r²SCAN predicts that AlRu2Si2 [P-3m1, #164] has an average volume per atom of 14.3 Å3/atom.
HSE06+D3 gives Bi2NiMgY [R3m, #160] an average volume per atom of 23.1 Å3/atom.